Computed values

am-InGaZnO4, O atom (neighbours Ga at 1.81 Å (which has 4 O), Zn at 1.86 Å (3 O), Zn at 2.03 Å (4 O); 3.14 Å from the defect) at an O vacancy (charge 0; the missing O was bonded to 1 In, 1 Ga and 1 Zn; nearest metals In at 1.6 Å, Ga at 1.7 Å, Zn at 2.2 Å, Zn at 3.0 Å and Ga at 3.6 Å)
functional: LAK on r2SCAN geometries
remark: such values missed their lab check; a learned potential made the glass
C_Q (e²qQ/h) of ¹⁷O: 4.10 MHz
asymmetry parameter η of the electric field gradient tensor: 0.67

a-In–Ga–Zn–O with cation ratio In:Ga:Zn = 3:1:1, O atom (bonded to 3 In; 3.00 Å from the defect) at an O vacancy holding one H (charge -1; as H on metal; the missing O was bonded to 2 In and 1 Zn; nearest metals In at 1.6 Å, In at 2.1 Å, In at 2.2 Å, Zn at 2.6 Å and Zn at 3.1 Å)
functional: HSE06 on r2SCAN geometries
remark: such values missed their lab check; a learned potential made the glass; it may ionize in a larger cell; metals trap two of the electrons, and in HSE06 such forms are almost never as stable as charge +1
C_Q (e²qQ/h) of ¹⁷O: -3.83 MHz

a-In–Ga–Zn–O with cation ratio In:Ga:Zn = 3:2:1, O atom (bonded to 3 In and 1 Zn; 3.39 Å from the defect) at an O vacancy holding one H (charge +1; as H on metal; the missing O was bonded to 2 In and 2 Ga; nearest metals Ga at 2.1 Å, In at 2.2 Å, In at 2.2 Å, Ga at 2.4 Å and In at 3.5 Å)
functional: r²SCAN
remark: such values missed their lab check; a learned potential made the glass
C_Q (e²qQ/h) of ¹⁷O: 3.80 MHz
asymmetry parameter η of the electric field gradient tensor: 0.65

a-In–Ga–Zn–O with cation ratio In:Ga:Zn = 3:1:2, O atom (bonded to 2 In, 1 Ga and 1 Zn at 2.02 to 2.24 Å), non-defective cell, melt-quench realization 2
functional: r2SCAN with semicore states
remark: such values missed their lab check; a learned potential made the glass
C_Q (e²qQ/h) of ¹⁷O: 1.92 MHz

a-In–Ga–Zn–O with cation ratio In:Ga:Zn = 1:3:2, O atom (bonded to 3 Ga and 1 Zn at 1.85 to 2.34 Å), non-defective cell, melt-quench realization 1
functional: LAK on r2SCAN geometries
remark: such values missed their lab check; a learned potential made the glass
C_Q (e²qQ/h) of ¹⁷O: -3.72 MHz

gallium zinc oxide (amorphous, 5 Ga per 1 Zn), O atom (bonded to 3 Ga; 3.45 Å from the defect) at interstitial H (charge -1; as a hydroxyl; nearest metals Ga at 2.6 Å, Zn at 2.7 Å, Ga at 3.1 Å, Ga at 3.2 Å and Ga at 3.3 Å)
functional: LAK on r2SCAN geometries
remark: such values missed their lab check; a learned potential made the glass; metals trap two of the electrons, and in HSE06 such forms are almost never as stable as charge +1; includes a lasting rearrangement of the glass
C_Q (e²qQ/h) of ¹⁷O: 5.11 MHz